Simulation summary

At the r²SCAN level, InGaZnO4 (R3m) with La on 11.1% of the Zn sites (1.4×10²¹ cm⁻³) (crystal with Ga and Zn in separate layers, periodic array of neutral dopants, at the undoped r2SCAN lattice, no spin-orbit coupling) (remark: not checked against measurements) shows an E$_F$ − E$_C$ (undoped host with the same number of electrons in jellium) of 1.344 eV.
At the LAK on r2SCAN geometries level, hydrogen-doped cubic SrTiO$_3$ (space group Pm-3m), 2.08% O-site substitution, 1.0×10²¹ cm⁻³ (periodic array of neutral dopants, at the undoped r2SCAN lattice, no spin-orbit coupling) (remark: not checked against measurements) shows a height of the Fermi level above the conduction band bottom of 0.144 eV.
According to r²SCAN, MgZnO$_2$ (space group 26, Pmc2₁) with an Mo concentration of 6.6×10²⁰ cm⁻³ on Zn sites (3.12% of them) (ordered alloy, periodic array of neutral dopants, at the undoped r2SCAN lattice, site symmetry 1, no spin-orbit coupling) (remark: not checked against measurements; another form is close in energy, and other methods may prefer it) has a height of the Fermi level above the conduction band bottom of 0.802 eV.
According to LAK on r2SCAN geometries, wurtzite CdSe (P63mc) with Cl on 6.25% of the Se sites (1.1×10²¹ cm⁻³) (periodic array of neutral dopants, at the undoped r2SCAN+rVV10 lattice, no spin-orbit coupling) (remark: not checked against measurements) has an E$_F$ − E$_C$ (undoped host with the same number of electrons in jellium) of 1.422 eV.
At the r²SCAN level, crystalline InGaZnO$_4$ (R3m) at a substitutional Sb doping level of 1.4×10²¹/cm³ (Zn-site fraction 11.1%) (crystal with Ga and Zn in separate layers, periodic array of neutral dopants, at the undoped r2SCAN lattice, site symmetry m, no spin-orbit coupling) (remark: not checked against measurements; another form is close in energy, and other methods may prefer it) shows a height of the Fermi level above the conduction band bottom of 0.835 eV.
According to r²SCAN, bulk GaN (P63mc) in which hafnium occupies 2.78% of the gallium positions (impurity density 1.2×10²¹ cm⁻³) (periodic array of neutral dopants, at the undoped r2SCAN lattice, no spin-orbit coupling) (remark: not checked against measurements) has an E$_F$ − E$_C$ (undoped host with the same number of electrons in jellium) of 1.343 eV.
According to r²SCAN, antimony-doped rutile GeO$_2$ (P42/mnm), 2.08% Ge-site substitution, 7.5×10²⁰ cm⁻³ (periodic array of neutral dopants, at the undoped r2SCAN lattice, no spin-orbit coupling) (remark: not checked against measurements) has a height of the Fermi level above the conduction band bottom of 0.877 eV.
At the r²SCAN level, BP (F-43m) at 6.25% Si occupancy of the B site (2.7×10²¹ Si atoms per cm³) (periodic array of neutral dopants, at the undoped r2SCAN lattice, no spin-orbit coupling) (remark: not checked against measurements; the Fermi level is uncertain) shows a height of the Fermi level above the conduction band bottom of 0.472 eV.
At the r²SCAN level, α-phase Ga$_2$O$_3$ (R-3c) where H occupies 1.04% of the O sites, dopant density 6.5 × 10²⁰ cm⁻³ (periodic array of neutral dopants, at the undoped r2SCAN lattice, no spin-orbit coupling) (remark: not checked against measurements; the Fermi level is uncertain) shows a height of the Fermi level above the conduction band bottom of 0.804 eV.
According to LAK on r2SCAN geometries, rhombohedral (R3m) InGaZnO$_4$ in which 4% of the Ga is replaced by Nb ([Nb] = 4.9×10²⁰ cm⁻³) (crystal with Ga and Zn in separate layers, periodic array of neutral dopants, at the undoped r2SCAN lattice, site symmetry m, no spin-orbit coupling) (remark: not checked against measurements) has an ε$_F$ − ε$_c$ for rigid undoped-host bands at matched electron concentration of 1.107 eV and a rigid-band density of states at the Fermi level of the undoped host at the same electron concentration of 1.7e+21 per eV per cm³.
At the r²SCAN level, AlAs (F-43m) at 6.25% Si occupancy of the Al site (1.4×10²¹ Si atoms per cm³) (periodic array of neutral dopants, at the undoped r2SCAN lattice, no spin-orbit coupling) (remark: not checked against measurements) shows an E$_F$ − E$_C$ (undoped host with the same number of electrons in jellium) of 0.490 eV.
At the LAK on r2SCAN geometries level, Al-doped Zn$_2$SnO$_4$ (P$_{4122}$), 12.5% Al_Zn, 3.1×10²¹ cm⁻³ (periodic array of neutral dopants, site beside 6 O, at the undoped r2SCAN lattice, no spin-orbit coupling) (remark: not checked against measurements) shows an E$_F$ − E$_C$ (undoped host with the same number of electrons in jellium) of 1.916 eV.
According to LAK on r2SCAN geometries, bromine-doped cubic ZnS (space group F-43m), 6.25% S-site substitution, 1.6×10²¹ cm⁻³ (periodic array of neutral dopants, at the undoped r2SCAN lattice, no spin-orbit coupling) (remark: not checked against measurements; the Fermi level is uncertain; the sampled k-points may miss some valleys) has a height of the Fermi level above the conduction band bottom of 1.056 eV.
According to r²SCAN, silicon-doped cubic BN (space group F-43m), 3.12% B-site substitution, 2.7×10²¹ cm⁻³ (periodic array of neutral dopants, at the undoped r2SCAN lattice, no spin-orbit coupling) (remark: not checked against measurements) has a height of the Fermi level above the conduction band bottom of 0.731 eV.
At the r²SCAN level, Si$_3$Ge (P-4m2) with a substitutional Bi concentration of 1.9×10²⁰/cm³ (0.521% of Si lattice sites) (ordered alloy, periodic array of neutral dopants, site beside 2 Si and 2 Ge, at the undoped r2SCAN lattice, site symmetry mm2, no spin-orbit coupling) (remark: not checked against measurements; another form is close in energy, and other methods may prefer it) shows an ε$_F$ − ε$_c$ for rigid undoped-host bands at matched electron concentration of 0.226 eV and a rigid-band density of states at the Fermi level of the undoped host at the same electron concentration of 2.1e+21 per eV per cm³.
According to HSE06 on r2SCAN geometries, crystalline InGaZnO$_4$ (R3m) at a substitutional Sc doping level of 1.4×10²¹/cm³ (Zn-site fraction 11.1%) (crystal with Ga and Zn in separate layers, periodic array of neutral dopants, at the undoped r2SCAN lattice, no spin-orbit coupling) (remark: not checked against measurements) has an E$_F$ − E$_C$ (undoped host with the same number of electrons in jellium) of 1.374 eV.
According to LAK on r2SCAN geometries, BP (F-43m) at 6.25% Sn occupancy of the B site (2.7×10²¹ Sn atoms per cm³) (periodic array of neutral dopants, at the undoped r2SCAN lattice, no spin-orbit coupling) (remark: not checked against measurements; the Fermi level is uncertain) has a height of the Fermi level above the conduction band bottom of 0.481 eV.
At the TASK on r2SCAN geometries level, crystalline InGaZnO$_4$ (R3m) at a substitutional Re doping level of 1.4×10²¹/cm³ (Zn-site fraction 11.1%) (crystal with Ga and Zn in separate layers, periodic array of neutral dopants, at the undoped r2SCAN lattice, site symmetry 1, no spin-orbit coupling) (remark: not checked against measurements; another form is close in energy, and other methods may prefer it) shows an E$_F$ − E$_C$ (undoped host with the same number of electrons in jellium) of 1.261 eV.
At the r2SCAN on r2SCAN+rVV10 geometries level, I-substituted 2H-MoTe$_2$ (P63/mmc, 2.08% of Te replaced, N_I = 5.4×10²⁰ cm⁻³) (bulk layered crystal, periodic array of neutral dopants, at the undoped r2SCAN+rVV10 lattice, no spin-orbit coupling) (remark: not checked against measurements) shows an ε$_F$ − ε$_c$ for rigid undoped-host bands at matched electron concentration of 0.126 eV and a rigid-band density of states at the Fermi level of the undoped host at the same electron concentration of 7.8e+21 per eV per cm³.
At the r²SCAN level, Zn2SnO4 (P4122) with Ta on 25% of the Sn sites (3.1×10²¹ cm⁻³) (periodic array of neutral dopants, at the undoped r2SCAN lattice, no spin-orbit coupling) (remark: not checked against measurements; the Fermi level is uncertain) shows a height of the Fermi level above the conduction band bottom of 1.689 eV.
At the TASK on r2SCAN geometries level, α-Ga$_2$O$_3$:Hf (R-3c) with Hf_Ga on 3.12% of Ga sites, 1.3×10²¹ cm⁻³ (periodic array of neutral dopants, at the undoped r2SCAN lattice, no spin-orbit coupling) (remark: not checked against measurements) shows an E$_F$ − E$_C$ (undoped host with the same number of electrons in jellium) of 1.214 eV.